Calculated properties

bond scission in a free La(NH2)2 molecule to form La(NH2) and NH2 / PBE0-D3(BJ)//ωB97X-D3(BJ) (remark: not checked against measurements) / bond dissociation energy at 0 K: 3.82 eV
gas-phase ion-pair formation e⁻ + SiCpMe3 → SiCpMe2⁺ + CH3⁻ + e⁻ / r2SCAN-D4//ωB97X-D3(BJ) (remark: not checked against measurements) / 0 K thermochemical threshold energy: 9.23 eV
SiBr3CH3/Mo(110) / detailed balance with unit sticking on r2SCAN+rVV10//rev-vdW-DF2 (remark: the same calculation in rev-vdW-DF2 missed its lab check on binding energies) / log10 of the thermal desorption rate constant k_des in s⁻¹ at 200 °C: 5.3 / log10 of the thermal desorption rate constant k_des in s⁻¹ at 300 °C: 7.2 / log10 of the thermal desorption rate constant k_des in s⁻¹ at 400 °C: 8.5
F-terminated m-HfO2(-111) (18.3 F nm⁻²), ligand transfer F* + AlCl(CH3)2 → CH3* + AlFCl(CH3), which hands CH3 to a top Hf atom (originally bonded to 5 F and 3 O), surface area of 1.31 nm² per cell / r2SCAN+rVV10 (remark: other bonds change too; the starting site has a lower form; the surface is metastable, as it has a lower form) / ΔE_ZPE for the barrier measured from the adsorbed state: -0.01 eV / ΔZPE of the transition state relative to the separated reactants: 0.04 eV / ΔZPE of reaction (separated reactants → separated products): 0.01 eV
otherwise pristine 2×1-reconstructed silicon (001) surface, band of the Ge-Cl stretch of Cl bonded to Ge (one mode per cell) at the reacting site before the step H* + Cl* → HCl(g) (at neighbouring atoms of two dimers in one row (Si-H and Ge-Cl)), in-plane cell area of 2.4 nm² / rev-vdW-DF2 / vibrational frequency in the harmonic approximation: 351 cm⁻¹
InGaZnO4 (amorphous), In atom (neighbours O at 2.01, 2.03, 2.17, 2.18 and 2.48 Å; nearest metal Ga at 3.03 Å), pristine, quenched model 4 / LAK ΔSCF on r2SCAN geometries (remark: not checked against measurements; a learned potential made the glass) / In 3d core-level binding energy shift relative to the In average in the defect-free film: -0.09 eV
hydroxylated anatase TiO2(001), with 4.7 terminal OH per nm², reaction OH* + CF3COOH → O2CCF3* + H2O (surface group's replacement), 1.28 nm² cell / r2SCAN+rVV10 / Ti-O bond length of the newly formed bond in the product: 2.07 Å
bare Ru(0001), reaction SiH3(NiPr2) → SiH3* + NiPr2* (SiH3(NiPr2) = (diisopropylamino)silane) at a full inhibitor layer of butanethiol (bound by BuSH → C4H9S* + ½ H2; 5.7 per nm²), 1.57 nm² cell, gas at 10 Pa / transition-state theory on rev-vdW-DF2//r2SCAN+rVV10 (remark: not checked against measurements; from a constrained structure, not a true saddle; the final products' energy is unknown; the inhibitors move aside, over an unknown barrier; with estimated vibrations) / log10 of the net rate per site in s⁻¹ at 150 °C, for this reaction in the absence of competing ones: -66.0 / log10 of the net rate per site in s⁻¹ at 250 °C, for this reaction in the absence of competing ones: -53.6 / log10 of the net rate per site in s⁻¹ at 350 °C, for this reaction in the absence of competing ones: -45.1
isolated neutral Na–Ru diatomic system, in the lowest electronic state located / scalar-relativistic r2SCAN / E(HOMO) at a distance of 0.5 Å: -4.75 eV / E(HOMO) at a distance of 0.6 Å: -4.41 eV / E(HOMO) at a distance of 0.7 Å: -4.33 eV / E(HOMO) at a distance of 0.8 Å: -4.11 eV / E(HOMO) at a distance of 0.9 Å: -3.39 eV / E(HOMO) at a distance of 1 Å: -3.35 eV
gas-phase dissociation TiCl(NMe2)2⁺ → TiCl(NMe2) + NMe2⁺ / ωB97M-V//ωB97X-D3(BJ) (remark: not checked against measurements; a ground state's spin is unsure; the ion is taken intact, though it has a lower isomer) / fragmentation energy at 0 K: 5.62 eV
non-crystalline In–Ga–Zn oxide with [In]:[Ga]:[Zn] = 3:1:2, O atom (neighbours Ga at 1.81 Å (which has 4 O), Zn at 1.90 Å (5 O), In at 2.23 Å (6 O); 3.4 Å from the defect) at an O vacancy (charge 0; the missing O was bonded to 2 In and 1 Ga; nearest metals In at 1.7 Å, In at 2.3 Å, Ga at 2.4 Å, Ga at 3.1 Å and Zn at 3.5 Å) / LAK on r2SCAN geometries (remark: such values missed their lab check; a learned potential made the glass; it may ionize in a larger cell) / ¹⁷O quadrupolar coupling constant C_Q: 3.97 MHz / quadrupolar asymmetry parameter ηQ: 0.33
the product complex of the gas-phase protolysis CoCp(CO)2 + HCl → CoCl(CO)2 + CpH, singlet / PBE0-D3(BJ)//ωB97X-D3(BJ) (remark: not checked against measurements) / H(298 K) − ΣH(free reactants, 298 K): 18.8 kJ/mol